Crystal, Space group, Case, Method, Remark, Result
bare Cu(111), -, "reaction HfCp(NMe2)3 → Hf(C5H5)(NMe2)2* + NMe2* (HfCp(NMe2)3 = (cyclopentadienyl)tris(dimethylamido)hafnium) at a full inhibitor layer of trichloro(propyl)silane (bound by Si(nPr)Cl3 → SiC3H7Cl2* + Cl*; 2.0 per nm²), 1.48 nm² cell, gas at 10 Pa", transition-state theory on rev-vdW-DF2//r²SCAN+rVV10, "not checked against measurements; an unconfirmed saddle; the inhibitors move aside, over an unknown barrier; with estimated vibrations", base-10 logarithm of the unimolecular rate constant from the adsorbed state in s⁻¹ at 250 °C -5.7
hydroxylated (101) face of α-cristobalite SiO₂ with 4.9 OH nm⁻² present as single silanols, -, "band of the Si-O stretch of OH bonded to Si (mixed with the motion of the slab's own bonds; the lower in wavenumber of 2 such; one mode per cell) at the reacting site after the step O-H* + HfCl4 → O-HfCl3* + HCl, slab model with a cell area of 1.6 nm²", r²SCAN+rVV10, the product may have lower forms, mean bond length ⟨r⟩ of the stretching bonds 1.634 Å; Cartesian harmonic force constant k coupling the two atoms along their bond 25.3 eV/Å²; fraction of the band's vibrational character from the assigned motion 56 %
"Pt(111) surface carrying 5.0 adsorbed iodine atoms per nm², with no termination before adsorption", -, "removal of one surface atom as PtI4(g), in-plane supercell area: 0.80 nm2", rev-vdW-DF2//r²SCAN+rVV10, not checked against measurements; an upper bound; r2SCAN+rVV10's magnetism here may be an artefact, "minimum removal energy over the sites sampled, any ligands coming from the surface 7.96 eV"
(10-10) surface of AlN with one NH₂ group bound to each outermost aluminum atom and one hydrogen atom to each outermost nitrogen atom, -, "C atom (in C2H5Al; bonded to 2 H, C and Al) of the adsorbed product of the step N-H* + N-AlEt2* → (N)2AlEt* + C2H6 (earlier: AlEt3 monomer binds at N-H and loses Et as C2H6), adsorbed at an areal density of 1.08/nm²", r²SCAN ΔSCF on r²SCAN+rVV10 geometries, "its lab check passed, but had no case like this; the product may have lower forms", "C 1s binding energy (referenced to the vacuum level of the adsorbate-free surface, calibrated to one measured line) 287.94 eV"
reaction cyclo[CH(SiCl2)CHCHCHCH]* → cyclo[CH(SiCl)CHCHCHCH]* + Cl* on Si-terminated TiSi(210) (axes b < c < a), -, -, rev-vdW-DF2, not checked against measurements, reaction energy for separately adsorbed reactants and products -0.09 eV
an extra Al atom in organosilicate glass (SiCOH) with CH2 as a quarter of its bridges, -, "charge +1, mean over cells", r²SCAN, the glass is a bond-switching model, Bader charge on the aluminum (Al) atom before migration 2.43 e; net magnetic moment (spin) before the hop 0 μ_B; distance from Al to its nearest atom at the start of migration 1.57 Å; elastic strain energy of the glass network at the start of migration 5.94 eV
fluorine-passivated α-Al₂O₃(0001) with 15.3 fluorine atoms per nm², -, "reaction Al* + CH3CN(g) → Al(CH3CN)* at a top Al atom (originally bonded to 3 O and 3 F), in-plane supercell area: 1.37 nm2", RPBE//r²SCAN+rVV10, not checked against measurements; a state may be metastable, ΔE_rxn for the ligand-uptake step 0.88 eV
3C-SiC, -, "O–C defect pair (O(C)–C(Si)), ground-state structure at each charge state q", HSE06, not checked against measurements, "charge-state transition level (2+/1+) referenced to the VBM 1.30 eV; pressure coefficient of the (+2/+1) transition level relative to the valence band maximum 4 meV/GPa; pressure coefficient of the (+2/+1) transition level relative to the conduction band, as depth below the CBM -6 meV/GPa"
bare monoclinic HfO2(001), -, "surface Hf atom (bonded to 5 O, and to 2 O of the adsorbate; 1.1 Å below the adsorbate-free surface's top heavy atom) beside reacted acetic acid (split into C2H3O (on Hf and O) and OH (on Hf)), coverage 0.95 per nm²", HSE06 ΔSCF on r²SCAN+rVV10 geometries, "its lab check passed, but had no case like this; the surface is metastable, as it has a lower form; its calibration, in a metal, may not carry over; other products may be lower; less sure for a transition metal in a compound", "Hf 4f7/2 binding energy (referenced to the vacuum level of the adsorbate-free surface, calibrated to one measured line) 22.25 eV"
gas-phase dissociative ionization e⁻ + GaMe2(GeH3) → GaMe(GeH3)⁺ + CH3 + 2 e⁻, -, -, CCSD(T)//ωB97X-D3(BJ), not checked against measurements, "E_th (thermochemical, 0 K) 9.23 eV"
β-Si3N4(0001) with 6.0 OH and 6.0 NH per nm², -, "etch step (*N)2(*NH)Si(OH) + HF(g) → (*N)(*NH)SiF(OH) + *NH (HF breaking the Si-N back bond (to *N), with a neighbouring group of the surface as the proton's relay), 1.50 nm² cell", HSE06-D3(BJ)//r²SCAN+rVV10, "one edge is a state of the slab's back; the surface is metastable, as it has a lower form", "computed band gap of the thin slab before the reaction step, including surface states 5.02 eV; E_HOMO (slab, before reaction, vs. vacuum) -7.26 eV; pre-reaction lowest unoccupied energy level of the slab with respect to vacuum -2.24 eV; computed band gap of the thin slab with adsorbed products, including surface states 5.03 eV"
Al₃Sc, -, "open step edge parallel to [11-2] between (111) terraces, L12 structure, unreconstructed, one layer high, from the vicinal (132) surface with terraces 5.8 Å wide, second lowest-energy edge termination in PBEsol at midway chemical potentials, whose least coordinated atom is Al with 6 neighbours, with 0.33 fewer Sc atoms per period than the crystal and its terraces would have, for the Sc atom with 10 neighbours within 3.46 Å", PBEsol, -, atomic shift from the bulk-truncated position perpendicular to the vicinal plane (positive toward the vacuum) 0.03 Å; mean bond-length relaxation (d − d_bulk)/d_bulk 0.3 %; centre of the occupied d band (ε_d − E_F) -1.49 eV
a-InGaZnO₄ (cooling rate 270 K/ps), -, "O atom (bonded to 3 In and 1 Zn; 3.17 Å from the defect) at interstitial H (charge +1; as a hydroxyl; nearest metals Ga at 2.5 Å, Ga at 2.6 Å, Ga at 2.7 Å, In at 2.8 Å and Zn at 2.8 Å)", r²SCAN, such values missed their lab check; a learned potential made the glass, ¹⁷O QCC (C_Q) -3.58 MHz; EFG asymmetry parameter η 0.19
amorphous indium zinc oxide with an atomic In:Zn ratio of 2:1, -, "O atom (bonded to 3 In; to 4 In without the defect; 3.70 Å from the defect) at an O vacancy (charge +2; the missing O was bonded to 4 In; nearest metals In at 2.0 Å, In at 2.1 Å, In at 2.3 Å, In at 2.6 Å and In at 3.4 Å)", LAK on r²SCAN geometries, such values missed their lab check; a learned potential made the glass, ¹⁷O QCC (C_Q) 2.73 MHz
amorphous phase of In-Ga-Zn-O with 1:3:2 cation stoichiometry, -, "O atom (bonded to 1 In and 3 Zn; 3.70 Å from the defect) at interstitial H (charge +1; as a hydroxyl; nearest metals Zn at 2.5 Å, In at 2.7 Å, Zn at 2.8 Å, Ga at 3.0 Å and Zn at 3.0 Å)", LAK on r²SCAN geometries, such values missed their lab check; a learned potential made the glass, ¹⁷O QCC (C_Q) 2.18 MHz
diamond cubic Si, -, "Zn–C defect pair (Zn(Si)–C(Si)), charge -1, Cs but nearly C3v symmetry, local vibrational mode: the 2nd highest of 3", r²SCAN, -, fraction of the mode's kinetic energy localized on the defect's C atom 0.80; greater of the fractional contributions to the mode kinetic energy from the 2 Si neighbours 1.94 Å away from the C of the defect 0.09; lower of the kinetic energy distribution (KED) fractions for the 2 silicon atoms 1.94 Å from the defect's carbon 0.09; angle between ⟨110⟩ and the displacement of the defect C atom 2 degrees
gas-phase reaction AlCl2(NHMe) → AlHCl2 + HN=CH2, -, -, transition-state theory on ωB97M-V//PBE0-D3(BJ), not checked against measurements; the saddle lies below the separated products, lg(k∞/s⁻¹) at T = 200 °C -6.2; lg(k∞/s⁻¹) at T = 300 °C -2.8; lg(k∞/s⁻¹) at T = 400 °C -0.5
sinoite (Si₂N₂O), -, "interstitial Cl atom (Clᵢ), lowest-energy structure on the migration pathway", r²SCAN, not checked against measurements, "minimum eigenvalue of the elastic dipole tensor P(q = -1), electron chemical potential at the VBM (positive for a defect that expands the host) 12.5 eV; elastic dipole P_mid (intermediate eigenvalue, positive for outward expansion of the crystal), charge -1, E_F = VBM 15.7 eV; maximum eigenvalue of the elastic dipole tensor P_ij for q = -1 and E_F = E_VBM (positive = expansive) 16.1 eV"
TiN, Fm-3m, "free-standing 0.37 nm thick (111) film, 3 atomic layers, both faces Ti-terminated, 300 K, current along [1-21]", PBEsol on rescaled r²SCAN geometries, not checked against measurements, conductance per unit width in the ballistic limit (Fermi energy shifted by -0.2 eV) 5.03 G₀/nm; conductance per unit width in the ballistic limit (Fermi energy shifted by -0.1 eV) 4.99 G₀/nm; conductance per unit width in the ballistic limit (Fermi energy shifted by +0.1 eV) 5.16 G₀/nm; conductance per unit width in the ballistic limit (Fermi energy shifted by +0.2 eV) 5.15 G₀/nm
CaBe2Ge2-type SrPt₂As₂, -, geometry optimized at the r²SCAN level, r²SCAN + spin-orbit coupling, -, ballistic conductance per unit area across the (001) plane 0.199 ×10¹⁵ S/m²; ballistic conductance per unit area across the (100) plane 0.499 ×10¹⁵ S/m²; ballistic conductance per unit area across the (110) plane 0.497 ×10¹⁵ S/m²; ballistic conductance per unit area across the (101) plane 0.469 ×10¹⁵ S/m²; ballistic conductance per unit area across the (111) plane 0.485 ×10¹⁵ S/m²
amorphous phase of In-Ga-Zn-O with 1:1:2 cation stoichiometry, -, "Zn atom (neighbours O at 1.95, 1.97, 1.98 and 2.00 Å; nearest metal Zn at 2.64 Å), sample 6, generated by quenching, no defect introduced", LAK ΔSCF on r²SCAN geometries, not checked against measurements; a learned potential made the glass, Zn 2p core-level binding energy shift relative to the Zn average in the defect-free film -0.29 eV
gaseous N2H2, -, name: diazene, binary-encounter-Bethe (BEB) theory on Hartree-Fock orbitals with an ωB97M-V threshold, not checked against measurements, incident electron energy at maximum ionization cross section 86 eV
unsupported (110) slab of rutile TiO₂ (space group P42/mnm) containing 4 cation layers, -, "2 by 1 cell, each surface having taken up 2 H₂O for every 38 Å²", one-shot HSE06 on r²SCAN+rVV10 orbitals and geometries, not checked against measurements; sensitive to the arrangement of H, "Δ(E_vac − E_VBM) relative to the bare film (bulk VBM, mean of the two faces) -1.29 eV"
neutral Ge atom interacting with a neutral W atom in vacuum, -, "lowest-energy electronic solution found, vs. two non-interacting atoms", scalar-relativistic r²SCAN, "not checked against measurements; lacks spin-orbit coupling, which matters here", potential energy of interaction with the atoms 1 Å apart 177.9 eV; potential energy of interaction with the atoms 1.1 Å apart 112.2 eV; potential energy of interaction with the atoms 1.2 Å apart 71.44 eV; potential energy of interaction with the atoms 1.3 Å apart 45.51 eV; potential energy of interaction with the atoms 1.4 Å apart 28.28 eV; potential energy of interaction with the atoms 1.5 Å apart 17.07 eV
oxygen vacancy in amorphous In–Ga–Zn–O (In:Ga:Zn = 4:2:3), -, "168-atom supercell, sample 5, E_F at the CBM, referenced to ½O₂", r²SCAN, a learned potential made the glass; not checked against measurements, "combined formation (lowest) and long-range migration energy, E_f + E_b, in the +2 charge state 3.28 eV"
epsilon-Au₃In, -, with b the longer of the a and b axes, r²SCAN + spin-orbit coupling, not checked against measurements, "(ρ₀λ)_a, constant mean free path 8.72 ×10⁻¹⁶ Ω m²; ρ₀λ product along b (constant mean free path approximation) 9.97 ×10⁻¹⁶ Ω m²; (ρ₀λ)_c, constant mean free path 11.1 ×10⁻¹⁶ Ω m²; directionally averaged resistivity–mean free path product, constant-λ approximation 9.84 ×10⁻¹⁶ Ω m²"
gaseous Bi(OtBu), -, name: (tert-butoxo)bismuth, ωB97M-V without VV10//ωB97X-D3(BJ), -, μ 1.45 D
the gas-phase dissociation TaF4(OtBu)⁻ → TaF3(OtBu)⁻ + F, -, -, ωB97M-V//ωB97X-D3(BJ), not checked against measurements, dissociation energy at 0 K 5.30 eV
the reaction Ni(PF3)4(g) + 2 SiH3CH3(g) → NiSi2(s) + 4 PF3(g) + 2 H2(g) + 2 CH4(g), -, -, rev-vdW-DF2, "this method missed its lab check, putting depositions too far uphill", "reaction energy without zero-point or thermal corrections -0.02 eV; Gibbs reaction energy at 200 °C, all gases at 1 bar each -3.37 eV; Gibbs reaction energy at 300 °C, all gases at 1 bar each -4.02 eV; Gibbs reaction energy at 400 °C, all gases at 1 bar each -4.66 eV"
L12 HfRh₃, -, -, PBEsol, not checked against measurements, ρ₀λ product (constant mean free path approximation) 7.10 ×10⁻¹⁶ Ω m²
gaseous Si(NHMe), -, name: (methylamido)silicon, r²SCAN-D4//ωB97X-D3(BJ), not checked against measurements; a ground state's spin is unsure; the ion is at best metastable, AEA 0.20 eV; VDE of the anion 0.44 eV
a free-standing (111) film of 5 cation layers cut from polar orthorhombic (Pca21) Hf0.5Zr0.5O2, -, "polar axis c, Hf and Zr in alternate planes, with 2 × (F⁻ added on the positive face and O replaced by F on the negative face) per 45 Å² cell", LDA on r²SCAN+rVV10 geometries, not checked against measurements; includes the effect of the field from its faces' net charge; it may have no barrier to the lower form; only metastable, "excess energy normalised to surface area, averaged over both sides, taking the crystal and free HF and H₂O at 0 K as zero 0.591 J/m²; relative energy (references: monoclinic P21/c bulk, free HF and free H₂O, 0 K) 210.7 meV per cation; ΔE per added surface charge pair vs. the bare slab (HF consumed, H₂O released, ΔE < 0 is favorable) -2.831 eV"